{"formula": "MoZr2Mg", "sg": "P4/mmm", "case": "uniaxial strain ∥ [001]: +0.75%", "xc": "SOGGA11", "remark": "doubtful: it relaxed to a cell whose proportions differ from the given one's by over 8%", "cell volume per atom [Å³/atom]": 21.6}
{"formula": "Sn3Cd2O8", "sg": "C2/m", "xc": "DFT-PBEsol", "cell volume per atom [Å³/atom]": 13.7}
{"formula": "Pt3TeSSe4", "sg": "P3m1", "xc": "MN15-L", "density of states within about 0.2 eV of the Fermi energy [states/eV per atom]": 0.202}
{"formula": "Ti2Sb", "sg": "P63/mmc", "xc": "MS1", "calculated E_gap [eV]": 0.00}
{"formula": "Mg3CdZn2S6", "sg": "Cm", "xc": "DFT-PBEsol", "ΔHf [eV per atom]": -1.07}
{"formula": "MgCd3Nb4Bi4", "sg": "Amm2", "xc": "PET-OMat-S (machine-learned potential)", "Voigt–Reuss–Hill shear modulus [GPa]": 20.63, "E_VRH [GPa]": 55.99, "Poisson's ratio (Hill)": 0.357, "aggregate compressional wave velocity VP [km s⁻¹]": 3.189, "transverse wave speed cT in a polycrystalline solid [km s⁻¹]": 1.503, "elastic Debye temperature θD [K]": 175.1}
{"formula": "rhombohedral silver fulminate (AgNCO)", "xc": "rev-vdW-DF2", "ΔHf [eV per atom]": 0.31}
{"formula": "Cs2SeI6", "sg": "Fm-3m", "xc": "PET-MAD-S 1.6 (machine-learned potential)", "Voigt–Reuss–Hill shear modulus [GPa]": 5.10, "E_VRH [GPa]": 13.09, "single-crystal elastic constant C11 [GPa]": 14.18, "single-crystal elastic constant C12 [GPa]": 8.02, "single-crystal elastic constant C44 [GPa]": 7.15, "Poisson's ratio (Hill)": 0.283}
{"formula": "MgLa2ZrO6", "sg": "R-3", "case": "+1.5% biaxial strain in the (0001) plane, other dimensions held", "xc": "MACE-MPA-0 (machine-learned potential)", "E_strain [meV/atom]": 6.842, "mean in-plane normal stress in the tension-positive convention [GPa]": 5.240}
{"formula": "Cd8Mg2SeSTe8", "sg": "P1", "case": "at 6 GPa", "xc": "DFT-r2SCAN", "orientationally averaged effective hole mass (harmonic average) [m_0]": 0.286}
{"formula": "FeCu3S4", "sg": "I-42m", "xc": "MACE-MPA-0 (machine-learned potential)", "ΔHf [eV per atom]": -0.28}
{"formula": "InB3AsSb3", "sg": "Pmm2", "xc": "PET-MAD-S 1.6 (machine-learned potential)", "ΔHf [eV per atom]": 0.28}
{"formula": "PtSn3S7Te", "sg": "R3m", "case": "uniaxial strain ∥ [0001]: +1%", "xc": "DFT-HSE06", "avg. transverse strain εT [%]": -0.255}
{"formula": "CoIr2Y2", "sg": "Immm", "case": "pressurized to 15 GPa", "xc": "DFT (LDA)", "magnetization M [Bohr magnetons per atom]": 0.14}
{"formula": "TiRuNi2Si5", "sg": "P3m1", "xc": "PET-OMat-S (machine-learned potential)", "cell volume per atom [Å³/atom]": 14.3}
{"formula": "Nb2VCr", "sg": "P4/mmm", "xc": "DFT-HSE06", "remark": "without LO-TO splitting", "top zone-centre optical mode [cm-1]": 285}
{"formula": "Ti6GeSb", "sg": "Pm-3", "xc": "OFR2", "calculated E_gap [eV]": 0.00}
{"formula": "Mg2YIn3", "sg": "Cmmm", "xc": "MACE-MPA-0 (machine-learned potential)", "bulk modulus B [GPa]": 49}
{"formula": "Mg3Be4STe6", "sg": "R3m", "xc": "DFT-HSE06", "calculated E_gap [eV]": 2.52}
{"formula": "NbHf2Sb", "sg": "P4/mmm", "xc": "rSCAN", "cell volume per atom [Å³/atom]": 20.6}
{"formula": "RuLaSi2", "sg": "Cmcm", "xc": "DFT-r2SCAN", "elastic Debye temperature θD [K]": 415.1}
{"formula": "Hf5Au3", "sg": "P4/mmm", "case": "+4.5% shear strain between [110] and [001]", "xc": "DFT-r2SCAN", "mean NN distance [Å]": 2.872, "distance from hafnium to the closest atom in its first coordination shell [Å]": 2.860, "maximum first-shell Hf–neighbour separation r_max [Å]": 3.232}
{"formula": "B7NSb6", "sg": "I-4m2", "xc": "PET-OMat-S (machine-learned potential)", "minimum optical phonon frequency ω_min at the Γ point (imaginary modes negative) [cm-1]": -566.8}
{"formula": "Ga2In2BAs5", "sg": "Cm", "case": "uniaxial strain ∥ [100]: -2%", "xc": "DFT-HSE06", "lattice parameter along the a axis [Å]": 12.98, "unit-cell parameter b [Å]": 3.984, "length of lattice vector c [Å]": 9.825, "theoretical density [g cm⁻³]": 5.587, "mean NN distance [Å]": 2.337, "distance from indium to the closest atom in its first coordination shell [Å]": 2.569}
{"formula": "arsenic trioxide (As2O3)", "sg": "R3m", "xc": "HSE06+D3", "lattice parameter along the a axis [Å]": 5.298, "theoretical density [g cm⁻³]": 3.558, "mean NN distance [Å]": 1.795, "measured": "As2O3 (amorphous): density = 3738 kg/m³ (298 K)"}
{"formula": "TiWAlC", "sg": "P-6m2", "xc": "PET-MAD-S 1.6 (machine-learned potential)", "minimum optical phonon frequency ω_min at the Γ point (imaginary modes negative) [cm-1]": 65.82}
{"formula": "Nb2TaV2Al", "sg": "C2/m", "case": "+4.5% shear strain between [001] and [010]", "xc": "DFT-PBEsol", "density of states within about 0.2 eV of the Fermi energy [states/eV per atom]": 0.942, "E_strain [meV/atom]": 7.306, "τ [GPa]": 3.291}
{"formula": "ZnBa3P2O", "sg": "P4/mmm", "case": "pressurized to 3 GPa", "xc": "GW (G0W0@r2SCAN)", "calculated smallest direct gap [eV]": 1.211}
{"formula": "Cu5PtNi2", "sg": "I4/mmm", "xc": "EAM (force field)", "bulk modulus B [GPa]": 158}
{"formula": "AuIn4Sb5", "sg": "R-3m", "case": "using the In4GaSb5 cell parameters", "xc": "DFT-PBEsol", "remark": "doubtful", "density of states within about 0.2 eV of the Fermi energy [states/eV per atom]": 0.526}
{"formula": "MgMoF6", "sg": "P63/mmc", "xc": "TM", "magnetization M [Bohr magnetons per atom]": 0.24}
{"formula": "RbIn3I4", "sg": "Cmmm", "xc": "DFT-PBEsol", "ΔHf [eV per atom]": -0.80}